{"formula": "Sr2OsC2", "sg": "P-3m1", "xc": "DFT (r2SCAN)", "mass density [g/cm^3]": 6.06, "energy of cohesion [eV per atom]": 5.43, "electronic density of states at the Fermi level N(E_F) [per eV per atom]": 0.148}
{"formula": "RaRhCuH6", "sg": "P213", "xc": "DFT (r2SCAN)", "heat of formation [eV per atom]": -0.3}
{"formula": "Y2ZnGeO6", "sg": "Pna21", "xc": "DFT (r2SCAN)", "mass density [g/cm^3]": 5.36, "decomposition energy ΔE_d (compound minus competing phases) [meV per atom]": 53, "energy of cohesion [eV per atom]": 5.88}
{"formula": "cubic antiperovskite Mg3SbN", "xc": "diffusion Monte Carlo on cohesion (with LDA's fixed nodes, against r²SCAN)", "cohesive energy correction ΔE_coh from diffusion quantum Monte Carlo [eV per atom]": -0.14}
{"formula": "Rb2PdCr2Te4", "sg": "Fddd", "xc": "r²SCAN+rVV10", "mass density [g/cm^3]": 5.06, "decomposition energy ΔE_d (compound minus competing phases) [meV per atom]": 69, "energy of cohesion [eV per atom]": 3.28}
{"formula": "Al2O3 (aluminum oxide)", "sg": "C2/m", "experiment": "Al2O3 (R-3c): Young's modulus = 379 GPa (ceramic, 99.5% alumina); Al2O3 (phase not stated): shear modulus = 163 GPa (polycrystal, 298 K)", "xc": "DFT (r2SCAN)", "shear modulus [GPa]": 61, "Young modulus [GPa]": 156}
{"formula": "SnWO3", "sg": "P21/c", "xc": "r²SCAN+rVV10", "mass density [g/cm^3]": 8.17, "decomposition energy ΔE_d (compound minus competing phases) [meV per atom]": 60, "energy of cohesion [eV per atom]": 5.93, "electronic density of states at the Fermi level N(E_F) [per eV per atom]": 0.15}
{"formula": "BaRuI6", "sg": "P-1", "xc": "DFT (r2SCAN)", "mass density [g/cm^3]": 4.95, "decomposition energy ΔE_d (compound minus competing phases) [meV per atom]": 47, "energy of cohesion [eV per atom]": 2.80}
{"formula": "Ca3LaNiTi2N6", "sg": "I4mm", "xc": "DFT (r2SCAN)", "heat of formation [eV per atom]": -1.4}
{"formula": "Cu2MgO4", "sg": "Fd-3m", "xc": "r²SCAN+U", "calculated min. direct gap [eV]": 1.47}
{"formula": "LiMgTiSbO6", "sg": "R3", "xc": "r²SCAN+U", "heat of formation [eV per atom]": -2.6}
{"formula": "La2PdS5", "sg": "Pnma", "xc": "r²SCAN+rVV10", "calculated min. direct gap [eV]": 0.76}
{"formula": "GaSe", "sg": "C2/c", "xc": "vdW-DF-cx", "net spin moment [μB per atom]": 0.0}
{"formula": "Ti2GeSi", "sg": "Pmc21", "xc": "DFT (r2SCAN)", "bulk modulus B [GPa]": 146}
{"formula": "Ga7C", "sg": "P-1", "xc": "DFT (r2SCAN)", "heat of formation [eV per atom]": 0.0}
{"formula": "PtHfTeSe6", "sg": "P2/m", "xc": "r²SCAN+rVV10", "heat of formation [eV per atom]": -0.6}